Task: estimate the RPBE result for Ti at the (10-13)[1-210] symmetric tilt grain boundary in hcp Ru (one solute atom per 0.67 nm²) (remark: the same calculation in r2SCAN missed its lab check).
Answer: E_seg,min (from a bulk Ru substitutional site, negative if bound) -0.41 eV